r2SCAN gives a Ga atom (bonded to 6 O; 3.91 Å from the defect) at an O vacancy holding one H (charge +1; as H on metal; the missing O was bonded to 3 In and 1 Ga; nearest metals In at 1.9 Å, In at 2.1 Å, Ga at 2.4 Å, In at 2.4 Å and Ga at 3.3 Å) in amorphous InGaZnO₄ (a-InGaZnO₄) (remark: not checked against measurements; a learned potential made the glass; includes a lasting rearrangement of the glass; without the cell's charged background, about 0.2 eV higher per unit of positive charge; with the core hole its sign may differ) an initial-state Ga 1s core-level binding energy shift relative to the Ga average in the defect-free film of -0.05 eV and a Ga 1s BE shift (initial state only, same atom, defective minus pristine) of 0.40 eV.